{"formula": "an SnS-type monolayer of SnSe", "case": "at +1% biaxial strain, uniform polarization reversal at fixed lattice, s is the path length over all atoms", "xc": "r2SCAN+rVV10", "remark": "not checked against measurements", "energy at s = 0.14 Å relative to the initial state [meV per 4-atom cell]": 18.0, "energy at s = 0.27 Å relative to the initial state [meV per 4-atom cell]": 55.2, "energy at s = 0.45 Å relative to the initial state [meV per 4-atom cell]": 81.7, "energy at s = 0.56 Å relative to the initial state [meV per 4-atom cell]": 76.6, "energy at s = 0.66 Å relative to the initial state [meV per 4-atom cell]": 72.7}